First-principles data

Silicon-site magnesium in beta-Si3N4 (neutral charge state, spin magnetic moment 2 μ_B) was studied in DFT-HSE06 (remark: its small supercell probably lowers the symmetry; the force constants are rough), where its Mg–N bond-stretching force constant (2 nearest N neighbours) equals 12.5 eV/Å², its Mg–N stretching force constant for the 3rd nearest N atom equals 10.0 eV/Å² and its k_stretch(Mg–N) for the 4th nearest N equals 7.7 eV/Å².